Within r2SCAN+rVV10, CsGdZnSe3 (#63) is found to have a Cs 5p orbital occupancy per atom of 6.0, a cesium 5p band centre (filled states only, valence band top at zero) of -7.86 eV, a Gd 5d orbital occupancy per atom of 1.9, a Gd 4f orbital occupancy per atom of 7.1, a gadolinium 4f band centre (filled states only, valence band top at zero) of -4.33 eV and a Zn 3d orbital occupancy per atom of 10.

Sr2IrInC (#123) was studied in r2SCAN, where its C 2p orbital occupancy per atom equals 3.5 and its occupied C 2p band center relative to the Fermi level equals -3.20 eV.

Within r2SCAN, Sc8Mo (#139) is found to have a Sc 3d orbital occupancy per atom of 1.9, an occupied Sc 3d band center relative to the Fermi level of -1.04 eV, a Mo 4d orbital occupancy per atom of 5.6 and an occupied Mo 4d band center relative to the Fermi level of -1.45 eV.

NiV2O6·4H2O (#15) was studied in r2SCAN+U, where its Ni 3d orbital occupancy per atom equals 8.1, its nickel 3d band centre (filled states only, valence band top at zero) equals -2.10 eV, its V 3d orbital occupancy per atom equals 2.9, its vanadium 3d band centre (filled states only, valence band top at zero) equals -3.40 eV, its O 2p orbital occupancy per atom equals 4.9 and its oxygen 2p band centre (filled states only, valence band top at zero) equals -2.93 eV.

Within r2SCAN+rVV10, Li3ScBr6 (#5) is found to have a Sc 3d orbital occupancy per atom of 1.5, a Br 4p orbital occupancy per atom of 5.6 and a bromine 4p band centre (filled states only, valence band top at zero) of -1.42 eV.

Within r2SCAN+rVV10, Ba2CaAg3Sb4 (#115) is found to have a Sb 5p orbital occupancy per atom of 4.3 and an occupied Sb 5p band center relative to the Fermi level of -2.47 eV.

NiPdGaF6 (C2/c) was studied in r2SCAN+U, where its Ni 3d orbital occupancy per atom equals 8.1, its nickel 3d band centre (filled states only, valence band top at zero) equals -4.70 eV, its Pd 4d orbital occupancy per atom equals 9.0, its palladium 4d band centre (filled states only, valence band top at zero) equals -0.98 eV, its Ga 4s orbital occupancy per atom equals 0.4 and its gallium 4s band centre (filled states only, valence band top at zero) equals -9.36 eV.

Within r2SCAN+U, double perovskite CaFeTi2O6 is found to have a Fe 3d orbital occupancy per atom of 6.1, an iron 3d band centre (filled states only, valence band top at zero) of -3.61 eV, a Ti 3d orbital occupancy per atom of 1.9, a titanium 3d band centre (filled states only, valence band top at zero) of -4.71 eV, an O 2p orbital occupancy per atom of 5.1 and an oxygen 2p band centre (filled states only, valence band top at zero) of -3.84 eV.

Within r2SCAN+U+rVV10, TlCrCl3 (Pnma) is found to have a Tl 6s orbital occupancy per atom of 1.9, a thallium 6s band centre (filled states only, valence band top at zero) of -4.52 eV, a Tl 6p orbital occupancy per atom of 0.8, a Cr 3d orbital occupancy per atom of 4.6, a chromium 3d band centre (filled states only, valence band top at zero) of -2.13 eV and a Cl 3p orbital occupancy per atom of 5.5.

Within r2SCAN, ScNbB4 (Immm) is found to have a Sc 3d orbital occupancy per atom of 1.9, an occupied Sc 3d band center relative to the Fermi level of -3.50 eV, a Nb 4d orbital occupancy per atom of 4.0, an occupied Nb 4d band center relative to the Fermi level of -3.83 eV, a B 2p orbital occupancy per atom of 2.5 and an occupied B 2p band center relative to the Fermi level of -4.98 eV.

Within r2SCAN, Ca2Rh3Bi4 (#69) is found to have a Rh 4d orbital occupancy per atom of 8.5, an occupied Rh 4d band center relative to the Fermi level of -2.41 eV, a Bi 6s orbital occupancy per atom of 1.8, an occupied Bi 6s band center relative to the Fermi level of -11.27 eV, a Bi 6p orbital occupancy per atom of 3.5 and an occupied Bi 6p band center relative to the Fermi level of -3.20 eV.

FeTi2O5 (Cmcm) was studied in r2SCAN+U, where its Fe 3d orbital occupancy per atom equals 6.1, its iron 3d band centre (filled states only, valence band top at zero) equals -3.53 eV, its Ti 3d orbital occupancy per atom equals 1.9, its titanium 3d band centre (filled states only, valence band top at zero) equals -4.97 eV, its O 2p orbital occupancy per atom equals 5.0 and its oxygen 2p band centre (filled states only, valence band top at zero) equals -4.28 eV.

RuRh6Ga (#123) was studied in r2SCAN, where its Ga 4p orbital occupancy per atom equals 2.1 and its occupied Ga 4p band center relative to the Fermi level equals -4.05 eV.

Y2HfNbN4 (#10) was studied in r2SCAN, where its Y 4d orbital occupancy per atom equals 1.6, its occupied Y 4d band center relative to the Fermi level equals -4.09 eV, its Hf 5d orbital occupancy per atom equals 2.2, its occupied Hf 5d band center relative to the Fermi level equals -4.64 eV, its Nb 4d orbital occupancy per atom equals 3.4 and its occupied Nb 4d band center relative to the Fermi level equals -3.79 eV.

Zr2Ni3RhSi4 (#115) was studied in r2SCAN, where its Zr 4d orbital occupancy per atom equals 3.2, its occupied Zr 4d band center relative to the Fermi level equals -2.72 eV, its Ni 3d orbital occupancy per atom equals 8.9, its occupied Ni 3d band center relative to the Fermi level equals -2.98 eV, its Rh 4d orbital occupancy per atom equals 8.4 and its occupied Rh 4d band center relative to the Fermi level equals -3.65 eV.

Within r2SCAN, Na2IrF6 (P42/mnm) is found to have an Ir 5d orbital occupancy per atom of 6.4, an iridium 5d band centre (filled states only, valence band top at zero) of -3.34 eV, a F 2p orbital occupancy per atom of 5.6 and a fluorine 2p band centre (filled states only, valence band top at zero) of -4.57 eV.